| formula | space group | method | remark | result | expt. |
|---|---|---|---|---|---|
| Ta₂CdBa₃O₉ | No. 164 | HSE06 | - | calculated least direct gap 5.26 eV | - |
| Mg3Te2S | Cc | HSE06 | - | calculated least direct gap 3.21 eV | - |
| Na₃K₂SiP₃ | No. 62 | HSE06+D3 | - | calculated least direct gap 1.58 eV; density 2.11 g/cm³; energy above competing phases 23 meV/atom | - |
| TmCa₂SbO₆ | No. 148 | HSE06 | 4f levels left out | calculated least direct gap 6.11 eV | - |
| Dy₄CaRaO₈ | No. 26 | PBE0 | 4f levels left out | calculated least direct gap 5.78 eV; calculated band gap with spin-orbit coupling 5.74 eV | - |
| aragonite CaCO₃ | No. 62 | HSE06 | - | calculated least direct gap 6.26 eV; density 2.91 g/cm³; energy above competing phases 21 meV/atom | density = 2.94 g/cm³ (aragonite, 298 K) |
| GaMg₂PN₄ | No. 7 | HSE06 | - | calculated least direct gap 5.18 eV | - |
| MgAl2GeN4 | I-42m | HSE06 | - | calculated least direct gap 4.71 eV | - |
| CdHgCa₂Se₄ | No. 121 | HSE06 | - | calculated least direct gap 2.16 eV | - |
| SrPbTi2O6 | Amm2 | HSEsol | - | calculated least direct gap 2.81 eV; density 6.79 g/cm³; energy above competing phases 5 meV/atom | - |
| AcCN₂Cl | No. 11 | HSE06 | - | calculated least direct gap 5.44 eV; density 5.79 g/cm³; energy above competing phases -45 meV/atom | - |
| 6H-Ta₂Ba₄O₉ | No. 176 | HSE06 | - | calculated least direct gap 5.67 eV; density 6.60 g/cm³; energy above competing phases -32 meV/atom | - |